Simulation summary

| compound | method | remark | result |
|---|---|---|---|
| amorphous K-doped SiO₂ (13 cation % K) | r²SCAN+rVV10 | a learned potential made the glass; this method failed its lab check; its conductivities tend to be low | Allen–Feldman thermal conductivity κ_AF at T = 100 K 0.412 W/(m·K); Allen–Feldman thermal conductivity κ_AF at T = 150 K 0.565 W/(m·K); Allen–Feldman thermal conductivity κ_AF at T = 200 K 0.671 W/(m·K); Allen–Feldman thermal conductivity κ_AF at T = 250 K 0.748 W/(m·K); Allen–Feldman thermal conductivity κ_AF at T = 400 K 0.886 W/(m·K); Allen–Feldman thermal conductivity κ_AF at T = 500 K 0.937 W/(m·K) |
| amorphous Si₀.₃₃₇C₀.₆₆₃:H (5 at.% H, 2.462 g/cm3) | r²SCAN+rVV10 | a learned potential made the glass; this method failed its lab check; its conductivities tend to be low | Allen–Feldman thermal conductivity κ_AF at T = 100 K 0.430 W/(m·K); Allen–Feldman thermal conductivity κ_AF at T = 150 K 0.673 W/(m·K); Allen–Feldman thermal conductivity κ_AF at T = 200 K 0.849 W/(m·K); Allen–Feldman thermal conductivity κ_AF at T = 250 K 0.972 W/(m·K); Allen–Feldman thermal conductivity κ_AF at T = 400 K 1.17 W/(m·K); Allen–Feldman thermal conductivity κ_AF at T = 500 K 1.23 W/(m·K) |
| amorphous Hf60Al40 oxynitride with 50% N | r²SCAN+rVV10 | a learned potential made the glass; this method failed its lab check; its conductivities tend to be low | Allen–Feldman thermal conductivity κ_AF at T = 100 K 0.338 W/(m·K); Allen–Feldman thermal conductivity κ_AF at T = 150 K 0.482 W/(m·K); Allen–Feldman thermal conductivity κ_AF at T = 200 K 0.602 W/(m·K); Allen–Feldman thermal conductivity κ_AF at T = 250 K 0.694 W/(m·K); Allen–Feldman thermal conductivity κ_AF at T = 400 K 0.854 W/(m·K); Allen–Feldman thermal conductivity κ_AF at T = 500 K 0.907 W/(m·K) |
| amorphous Al-Si-Ba-O (cation ratio Al:Si:Ba = 47:35:18) | r²SCAN+rVV10 | a learned potential made the glass; this method failed its lab check; its conductivities tend to be low | Allen–Feldman thermal conductivity κ_AF at T = 100 K 0.381 W/(m·K); Allen–Feldman thermal conductivity κ_AF at T = 150 K 0.532 W/(m·K); Allen–Feldman thermal conductivity κ_AF at T = 200 K 0.639 W/(m·K); Allen–Feldman thermal conductivity κ_AF at T = 250 K 0.715 W/(m·K); Allen–Feldman thermal conductivity κ_AF at T = 400 K 0.847 W/(m·K); Allen–Feldman thermal conductivity κ_AF at T = 500 K 0.892 W/(m·K) |
| amorphous Si:H (34 at.% H, 2.067 g/cm3) | r²SCAN+rVV10 | a learned potential made the glass; this method failed its lab check; its conductivities tend to be low | Allen–Feldman thermal conductivity κ_AF at T = 100 K 0.326 W/(m·K); Allen–Feldman thermal conductivity κ_AF at T = 150 K 0.414 W/(m·K); Allen–Feldman thermal conductivity κ_AF at T = 200 K 0.469 W/(m·K); Allen–Feldman thermal conductivity κ_AF at T = 250 K 0.504 W/(m·K); Allen–Feldman thermal conductivity κ_AF at T = 400 K 0.555 W/(m·K); Allen–Feldman thermal conductivity κ_AF at T = 500 K 0.569 W/(m·K) |
| amorphous Al53Si47 oxide | r²SCAN+rVV10 | a learned potential made the glass; this method failed its lab check; its conductivities tend to be low | Allen–Feldman thermal conductivity κ_AF at T = 100 K 0.479 W/(m·K); Allen–Feldman thermal conductivity κ_AF at T = 150 K 0.698 W/(m·K); Allen–Feldman thermal conductivity κ_AF at T = 200 K 0.857 W/(m·K); Allen–Feldman thermal conductivity κ_AF at T = 250 K 0.973 W/(m·K); Allen–Feldman thermal conductivity κ_AF at T = 400 K 1.17 W/(m·K); Allen–Feldman thermal conductivity κ_AF at T = 500 K 1.24 W/(m·K) |
| amorphous arsenic-antimony-tellurium (13 at.% As, 17 at.% Sb and 70 at.% Te) | r²SCAN+rVV10 | a learned potential made the glass; this method failed its lab check; its conductivities tend to be low | Allen–Feldman thermal conductivity κ_AF at T = 100 K 0.135 W/(m·K); Allen–Feldman thermal conductivity κ_AF at T = 150 K 0.140 W/(m·K); Allen–Feldman thermal conductivity κ_AF at T = 200 K 0.141 W/(m·K); Allen–Feldman thermal conductivity κ_AF at T = 250 K 0.142 W/(m·K); Allen–Feldman thermal conductivity κ_AF at T = 400 K 0.143 W/(m·K); Allen–Feldman thermal conductivity κ_AF at T = 500 K 0.144 W/(m·K) |
| amorphous Si:H (21 at.% H, 2.302 g/cm3) | r²SCAN+rVV10 | a learned potential made the glass; this method failed its lab check; its conductivities tend to be low | Allen–Feldman thermal conductivity κ_AF at T = 100 K 0.386 W/(m·K); Allen–Feldman thermal conductivity κ_AF at T = 150 K 0.501 W/(m·K); Allen–Feldman thermal conductivity κ_AF at T = 200 K 0.570 W/(m·K); Allen–Feldman thermal conductivity κ_AF at T = 250 K 0.613 W/(m·K); Allen–Feldman thermal conductivity κ_AF at T = 400 K 0.671 W/(m·K); Allen–Feldman thermal conductivity κ_AF at T = 500 K 0.688 W/(m·K) |
| amorphous Si:H (22 at.% H, 2.140 g/cm3) | r²SCAN+rVV10 | a learned potential made the glass; this method failed its lab check; its conductivities tend to be low | Allen–Feldman thermal conductivity κ_AF at T = 100 K 0.365 W/(m·K); Allen–Feldman thermal conductivity κ_AF at T = 150 K 0.470 W/(m·K); Allen–Feldman thermal conductivity κ_AF at T = 200 K 0.533 W/(m·K); Allen–Feldman thermal conductivity κ_AF at T = 250 K 0.571 W/(m·K); Allen–Feldman thermal conductivity κ_AF at T = 400 K 0.623 W/(m·K); Allen–Feldman thermal conductivity κ_AF at T = 500 K 0.637 W/(m·K) |
| amorphous germanium-silicon-phosphorus-selenium (16 at.% Ge, 11 at.% Si, 6 at.% P and 67 at.% Se) | r²SCAN+rVV10 | a learned potential made the glass; this method failed its lab check; its conductivities tend to be low | Allen–Feldman thermal conductivity κ_AF at T = 100 K 0.115 W/(m·K); Allen–Feldman thermal conductivity κ_AF at T = 150 K 0.122 W/(m·K); Allen–Feldman thermal conductivity κ_AF at T = 200 K 0.126 W/(m·K); Allen–Feldman thermal conductivity κ_AF at T = 250 K 0.128 W/(m·K); Allen–Feldman thermal conductivity κ_AF at T = 400 K 0.131 W/(m·K); Allen–Feldman thermal conductivity κ_AF at T = 500 K 0.131 W/(m·K) |
| amorphous Hf-Al-La-Ti-O (cation ratio Hf:Al:La:Ti = 48:25:16:11) | r²SCAN+rVV10 | a learned potential made the glass; this method failed its lab check; its conductivities tend to be low | Allen–Feldman thermal conductivity κ_AF at T = 600 K 0.940 W/(m·K) |
| amorphous Hf-Sc-Zr-Al-O (cation ratio Hf:Sc:Zr:Al = 36:26:23:15) | r²SCAN+rVV10 | a learned potential made the glass; this method failed its lab check; its conductivities tend to be low | Allen–Feldman thermal conductivity κ_AF at T = 100 K 0.436 W/(m·K); Allen–Feldman thermal conductivity κ_AF at T = 150 K 0.635 W/(m·K); Allen–Feldman thermal conductivity κ_AF at T = 200 K 0.784 W/(m·K); Allen–Feldman thermal conductivity κ_AF at T = 250 K 0.891 W/(m·K); Allen–Feldman thermal conductivity κ_AF at T = 400 K 1.06 W/(m·K); Allen–Feldman thermal conductivity κ_AF at T = 500 K 1.11 W/(m·K) |
| amorphous germanium-tellurium-sulfur (7 at.% Ge, 38 at.% Te and 55 at.% S) | r²SCAN+rVV10 | a learned potential made the glass; this method failed its lab check; its conductivities tend to be low | Allen–Feldman thermal conductivity κ_AF at T = 600 K 0.145 W/(m·K) |
| amorphous Zn48Mg30In12Ga10 oxide | r²SCAN+rVV10 | a learned potential made the glass; this method failed its lab check; its conductivities tend to be low | Allen–Feldman thermal conductivity κ_AF at T = 600 K 0.927 W/(m·K) |
| an amorphous solid of 32.9% BaO, 13.3% Bi2O3, 53.8% SiO2 by moles | r²SCAN+rVV10 | a learned potential made the glass; this method failed its lab check; its conductivities tend to be low | Allen–Feldman thermal conductivity κ_AF at T = 600 K 0.510 W/(m·K) |
| amorphous Ge24As15S32Te29 | r²SCAN+rVV10 | a learned potential made the glass; this method failed its lab check; its conductivities tend to be low | Allen–Feldman thermal conductivity κ_AF at T = 100 K 0.128 W/(m·K); Allen–Feldman thermal conductivity κ_AF at T = 150 K 0.136 W/(m·K); Allen–Feldman thermal conductivity κ_AF at T = 200 K 0.140 W/(m·K); Allen–Feldman thermal conductivity κ_AF at T = 250 K 0.142 W/(m·K); Allen–Feldman thermal conductivity κ_AF at T = 400 K 0.144 W/(m·K); Allen–Feldman thermal conductivity κ_AF at T = 500 K 0.145 W/(m·K) |
| amorphous germanium-arsenic-tellurium-selenium (42 at.% Ge, 7 at.% As, 29 at.% Te and 22 at.% Se) | r²SCAN+rVV10 | a learned potential made the glass; this method failed its lab check; its conductivities tend to be low | Allen–Feldman thermal conductivity κ_AF at T = 100 K 0.148 W/(m·K); Allen–Feldman thermal conductivity κ_AF at T = 150 K 0.155 W/(m·K); Allen–Feldman thermal conductivity κ_AF at T = 200 K 0.158 W/(m·K); Allen–Feldman thermal conductivity κ_AF at T = 250 K 0.160 W/(m·K); Allen–Feldman thermal conductivity κ_AF at T = 400 K 0.162 W/(m·K); Allen–Feldman thermal conductivity κ_AF at T = 500 K 0.162 W/(m·K) |
| amorphous germanium-silicon-selenium (40 at.% Ge, 27 at.% Si and 33 at.% Se) | r²SCAN+rVV10 | a learned potential made the glass; this method failed its lab check; its conductivities tend to be low | Allen–Feldman thermal conductivity κ_AF at T = 600 K 0.257 W/(m·K) |
| amorphous arsenic-tellurium-selenium (31 at.% As, 50 at.% Te and 19 at.% Se) | r²SCAN+rVV10 | a learned potential made the glass; this method failed its lab check; its conductivities tend to be low | Allen–Feldman thermal conductivity κ_AF at T = 600 K 0.133 W/(m·K) |
| amorphous Sn-In-Ga-Zn-O (cation ratio Sn:In:Ga:Zn = 39:24:21:16) | r²SCAN+rVV10 | a learned potential made the glass; this method failed its lab check; its conductivities tend to be low | Allen–Feldman thermal conductivity κ_AF at T = 600 K 0.910 W/(m·K) |
| amorphous B:H (27 at.% H, 2.136 g/cm3) | r²SCAN+rVV10 | a learned potential made the glass; the glass is under strong stress; the alloy has partly unmixed; this method failed its lab check; its conductivities tend to be low | Allen–Feldman thermal conductivity κ_AF at T = 600 K 1.51 W/(m·K) |
| amorphous arsenic-selenium (36 at.% As and 64 at.% Se) | r²SCAN+rVV10 | a learned potential made the glass; this method failed its lab check; its conductivities tend to be low | Allen–Feldman thermal conductivity κ_AF at T = 600 K 0.152 W/(m·K) |
| amorphous Al86Ti14 oxide | r²SCAN+rVV10 | a learned potential made the glass; this method failed its lab check; its conductivities tend to be low | Allen–Feldman thermal conductivity κ_AF at T = 100 K 0.563 W/(m·K); Allen–Feldman thermal conductivity κ_AF at T = 150 K 0.906 W/(m·K); Allen–Feldman thermal conductivity κ_AF at T = 200 K 1.17 W/(m·K); Allen–Feldman thermal conductivity κ_AF at T = 250 K 1.37 W/(m·K); Allen–Feldman thermal conductivity κ_AF at T = 400 K 1.71 W/(m·K); Allen–Feldman thermal conductivity κ_AF at T = 500 K 1.81 W/(m·K) |
| amorphous Si53Al47 oxynitride with 39% N | r²SCAN+rVV10 | a learned potential made the glass; this method failed its lab check; its conductivities tend to be low | Allen–Feldman thermal conductivity κ_AF at T = 600 K 1.59 W/(m·K) |
| amorphous Si65P15Ca10Y10 oxide | r²SCAN+rVV10 | a learned potential made the glass; this method failed its lab check; its conductivities tend to be low | Allen–Feldman thermal conductivity κ_AF at T = 100 K 0.407 W/(m·K); Allen–Feldman thermal conductivity κ_AF at T = 150 K 0.542 W/(m·K); Allen–Feldman thermal conductivity κ_AF at T = 200 K 0.634 W/(m·K); Allen–Feldman thermal conductivity κ_AF at T = 250 K 0.700 W/(m·K); Allen–Feldman thermal conductivity κ_AF at T = 400 K 0.820 W/(m·K); Allen–Feldman thermal conductivity κ_AF at T = 500 K 0.865 W/(m·K) |
| amorphous Si81H19 at 2.291 g/cm³ | r²SCAN+rVV10 | a learned potential made the glass; this method failed its lab check; its conductivities tend to be low | Allen–Feldman thermal conductivity κ_AF at T = 100 K 0.389 W/(m·K); Allen–Feldman thermal conductivity κ_AF at T = 150 K 0.502 W/(m·K); Allen–Feldman thermal conductivity κ_AF at T = 200 K 0.569 W/(m·K); Allen–Feldman thermal conductivity κ_AF at T = 250 K 0.610 W/(m·K); Allen–Feldman thermal conductivity κ_AF at T = 400 K 0.666 W/(m·K); Allen–Feldman thermal conductivity κ_AF at T = 500 K 0.682 W/(m·K) |
| amorphous Sn-Zr-In-Zn-O (cation ratio Sn:Zr:In:Zn = 75:11:9:5) | r²SCAN+rVV10 | a learned potential made the glass; this method failed its lab check; its conductivities tend to be low | Allen–Feldman thermal conductivity κ_AF at T = 100 K 0.439 W/(m·K); Allen–Feldman thermal conductivity κ_AF at T = 150 K 0.593 W/(m·K); Allen–Feldman thermal conductivity κ_AF at T = 200 K 0.702 W/(m·K); Allen–Feldman thermal conductivity κ_AF at T = 250 K 0.779 W/(m·K); Allen–Feldman thermal conductivity κ_AF at T = 400 K 0.900 W/(m·K); Allen–Feldman thermal conductivity κ_AF at T = 500 K 0.936 W/(m·K) |
| amorphous (Al₀.₆₃Y₀.₃₇)₂O₃ | r²SCAN+rVV10 | a learned potential made the glass; this method failed its lab check; its conductivities tend to be low | Allen–Feldman thermal conductivity κ_AF at T = 600 K 1.24 W/(m·K) |
| amorphous Al73Mg27 oxide | r²SCAN+rVV10 | a learned potential made the glass; this method failed its lab check; its conductivities tend to be low | Allen–Feldman thermal conductivity κ_AF at T = 600 K 1.78 W/(m·K) |
| amorphous Sn60Ga21Al19 oxide | r²SCAN+rVV10 | a learned potential made the glass; this method failed its lab check; its conductivities tend to be low | Allen–Feldman thermal conductivity κ_AF at T = 100 K 0.427 W/(m·K); Allen–Feldman thermal conductivity κ_AF at T = 150 K 0.587 W/(m·K); Allen–Feldman thermal conductivity κ_AF at T = 200 K 0.702 W/(m·K); Allen–Feldman thermal conductivity κ_AF at T = 250 K 0.785 W/(m·K); Allen–Feldman thermal conductivity κ_AF at T = 400 K 0.919 W/(m·K); Allen–Feldman thermal conductivity κ_AF at T = 500 K 0.961 W/(m·K) |
| amorphous Zn-Sn-In-W-O (cation ratio Zn:Sn:In:W = 36:31:20:13) | r²SCAN+rVV10 | a learned potential made the glass; this method failed its lab check; its conductivities tend to be low | Allen–Feldman thermal conductivity κ_AF at T = 600 K 0.820 W/(m·K) |
| amorphous Bi/Si-doped TiO₂ (8 cation % Bi and 7 cation % Si) | r²SCAN+rVV10 | a learned potential made the glass; this method failed its lab check; its conductivities tend to be low | Allen–Feldman thermal conductivity κ_AF at T = 100 K 0.467 W/(m·K); Allen–Feldman thermal conductivity κ_AF at T = 150 K 0.691 W/(m·K); Allen–Feldman thermal conductivity κ_AF at T = 200 K 0.857 W/(m·K); Allen–Feldman thermal conductivity κ_AF at T = 250 K 0.976 W/(m·K); Allen–Feldman thermal conductivity κ_AF at T = 400 K 1.17 W/(m·K); Allen–Feldman thermal conductivity κ_AF at T = 500 K 1.24 W/(m·K) |